Calculated properties

Task: estimate the DFT (PBE) result for Co6LiP4 in #187 (ε_biax = +3% in the (10-10) plane).
Answer: lattice parameter c 3.430 Å, mass density 6.285 g/cm³, mean nearest-neighbour distance 2.261 Å, shortest P–X distance (X in the first shell) 2.161 Å, largest P–ligand distance in the first coordination shell 2.369 Å and relative change in the (10-10) interplanar spacing -2.031 %

Q: What does AM05 give for GeSi3O8 in #143 (biaxially strained by +2.4% in the (0001) plane, cell otherwise fixed)?
A: The calculated energy gap is 4.47 eV.